monoclinic Hf3 Se8 Ti1 [C2/m] / r²SCAN+D3(BJ) / computed smallest direct gap: 0.334 eV
cubic BaTiO3 [Pm-3m] / GW (G0W0 from PBE) / computed smallest direct gap: 3.173 eV; vs measured: band gap = 3.41 eV (thermal gap from high-temperature equilibrium conductivity (above 600 C), conductivity minimum vs PO2)
cubic Ba1 O6 Sr1 Zr2 [Fm-3m], +1.12% shear, axes [110] and [001] / optB88-vdW / computed smallest direct gap: 3.146 eV
TaNbO5 [Pm], +1% biaxial strain in the (001) plane / HSE06@PBE / computed smallest direct gap: 4.041 eV